Simulation summary

We ran HSE on Rb2SnO3 (Cmcm) and found that its ΔE<sub>f</sub> is -1.57 eV atom⁻¹. When Y12Co35AuB24 (Cmmm) is calculated with r²SCAN, the ΔE<sub>f</sub> is -0.39 eV atom⁻¹. We ran r2SCAN+rVV10 on InGaSb<sub>2</sub>(110) surface (I-42d) and found that its γ<sub>surf</sub> is 0.61 J/m2. When Li<sub>4</sub>CuGa<sub>2</sub>AsS<sub>8</sub>(102) surface (P-42m) is calculated with r2SCAN+rVV10 (remark: may be polar), the γ<sub>surf</sub> is 0.67 J/m2. We ran r2SCAN+rVV10 on TlV3O8 (P21/m) and found that its K<sub>0</sub> is 42 GPa. We ran r²SCAN on Cu<sub>2</sub>SnP (R-3m) and found that its shear elastic modulus is 15 GPa and its modulus of elasticity is 41 GPa. We ran r2SCAN+rVV10 on tetragonal perovskite potassium metaniobate and found that its density ρ is 4.66 g cm⁻³, its energy above the lowest-energy combination of other phases is -89 meV per atom and its cohesive energy E<sub>c</sub> is 6.08 eV atom⁻¹. In the lab, KNbO3 (orthorhombic, Amm2) shows a density of 4.621 g/cm³ (single crystal). We ran r²SCAN on MnRu<sub>3</sub>Ga<sub>4</sub> (R-3m) and found that its volume per atom is 13.6 Å^3/atom. We ran r²SCAN on TbY<sub>3</sub>Au<sub>2</sub>As<sub>4</sub>(10-10) surface (P6<sub>3</sub>/mmc) and found that its γ<sub>surf</sub> is 1.07 J/m2. When Hf<sub>2</sub>N<sub>2</sub>Po(100) surface (C2/c) is calculated with r²SCAN (remark: may be polar), the γ<sub>surf</sub> is 1.20 J/m2. We ran r2SCAN+rVV10, against HSE06's band edges on hydrogen at an interstitial site in Be<sub>3</sub>Ge<sub>2</sub>SiAs<sub>6</sub> (I-42d) and found that its deepest defect level measured from the nearest band edge is 0.68 eV, its donor depth below E<sub>c</sub> is 0.68 eV, its acceptor level above the VBM is 0.68 eV and its ΔE<sub>form</sub>(H_i, q = +1) at the VBM is 1.45 eV. We ran HSE on Ca2Si3O8 (P21/c) and found that its ΔE<sub>f</sub> is -3.02 eV atom⁻¹.